Within MACE-MPA-0+D3(BJ) (machine-learned potential), the Y2Sc2InN5 (110) surface in #107 (4.7-Å-thick slab) is found to have a surface energy of 1.21 J/m². the InAlSb2 (11-20) surface in #156 (4.5-Å-thick slab) was studied in WC, where its electron affinity equals 3.76 eV. Within rev-vdW-DF2, a 2D sheet of Sc2Sb2S3Te3 in #8 (number of layers: 1) (remark: doubtful) is found to have an electron affinity of 4.51 eV. Within LAK, Mg3SSe2 in #164 (remark: doubtful: it includes the strain energy of another functional's geometry) is found to have a heat of formation of -1.41 eV atom⁻¹. A neutral vacant tungsten site (Va_W) (site 3 of 4) in W4Se7Te in #156 (calculated in a cell of 36 atoms) was studied in DFT-PBEsol, where its calculated highest occupied to lowest unoccupied eigenvalue gap equals 0.000 eV. Within revPBE, a gallium atom occupying an aluminum lattice site (Ga_Al) in RhAl3 in #221 (1-in-24 replacement) is found to have an average DOS within approximately ±0.4 eV of the Fermi level of 0.312 states/eV per atom. Within DFT (r2SCAN), the GaAlP2 (11-20) surface in #156 (3.8-Å-thick slab) is found to have a surface energy of 0.74 J/m². Within r²SCAN+SOC, a silicon atom occupying a gallium lattice site (Si_Ga) (4-fold site) in Pt3Ga7 in #229 (1-in-28 replacement) is found to have an average DOS within approximately ±0.4 eV of the Fermi level of 0.228 states/eV per atom. A neutral vacancy (Va_Rh) in Rh (27-atom supercell, elemental reference states) was studied in DFT-PBEsol, where its defect formation enthalpy ΔH_f equals 2.39 eV. In the lab, Rh (Fm-3m) shows a vacancy formation energy of 1.71 eV. Within DFT-PBEsol, a neutral Ge vacancy (site 4 of 7) in Sn5Ge11 in Pmm2 (32-atom cell, Sn-rich) is found to have a defect formation enthalpy ΔH_f of 1.47 eV. Within DFT (LDA), the neutral hafnium self-interstitial (Hf_i) in tetragonal HfO2 (+2.25% biaxial strain in the (001) plane, 24-atom supercell) is found to have a calculated largest gap near E_F of 2.101 eV and a calculated highest occupied to lowest unoccupied eigenvalue gap of 0.956 eV. As measured, undoped HfO2 (monoclinic, P21/c) has a band gap of 5.7 eV. The (11-20) surface of AgInSn in P3m1 (8.4 Å film) was studied in DFT (LDA), where its calculated band gap E_g equals 0.00 eV. Within DFT (LDA), Mo3Sb7 in Im-3m is found to have an average DOS within approximately ±0.4 eV of the Fermi level of 0.840 states/eV per atom. Within DFT-PBE, Al2TaNbO8 in #65 (remark: doubtful: it includes the strain energy of another functional's geometry) is found to have an AlNbO4–AlTaO4 mixing energy (Cmmm endmembers as reference) of 0.012 meV atom⁻¹. CaF2 in #225 was studied in DFT-PBE, where its unit cell dimension a equals 5.514 angstrom, its mass density equals 3.093 g cm⁻³, its average nearest-neighbor distance equals 2.388 angstrom and its mean separation ⟨d⟩ between calcium and its 8 closest neighbors equals 2.388 angstrom. As measured, it has a = 5.451 Å and a density of 3.18 g/cm³ (cubic, 293 K). Within DFT-PBEsol, the Pt2CuAl6 (10-10) surface in #164 (7.2-Å-thick slab) is found to have an average DOS within approximately ±0.2 eV of the Fermi level of 0.442 states/eV per atom. Hf4CN3 in #12 was studied in SevenNet-0 (machine-learned potential), where its heat of formation equals -1.64 eV atom⁻¹. Within DFT-PBE, the Ta3GeSi5 (001) surface in #5 (19.9-Å-thick slab) is found to have a surface energy of 2.35 J/m². the CdAg (11-20) surface in #187 (7.5-Å-thick slab) was studied in DFT-PBEsol, where its calculated band gap E_g equals 0.00 eV. In experiments on bulk CdAg (Pm-3m), the band gap is 0 eV (metallic, no gap). Within r²SCAN+D3(BJ), a 2D sheet of W2Mo2S5Se3 in #8 (2L) is found to have a cleaving energy of 0.46 J/m². Within DFT-PBE, the NiIn4 (110) surface in #68 (8.3-Å-thick slab) is found to have an average nearest-neighbor distance of 2.547 angstrom, a slab thickness d between the centres of the outermost atoms of 5.972 angstrom and a shortest interatomic distance d_min of 2.535 angstrom. Within PBEsol+D3, the tetragonal CaC2 (110) surface (16.2-Å-thick slab) is found to have a calculated direct band gap of 1.490 eV. the γ-CuBr (110) surface (10.1-Å-thick slab) was studied in revPBE (remark: doubtful: it includes the strain energy of another functional's geometry), where its surface energy equals -0.03 J/m². Within DFT-PBE, the GaAl3N3P (11-20) surface in #156 (8.3-Å-thick slab) is found to have an average nearest-neighbor distance of 1.929 angstrom, a slab thickness d between the centres of the outermost atoms of 8.158 angstrom and a shortest interatomic distance d_min of 1.786 angstrom.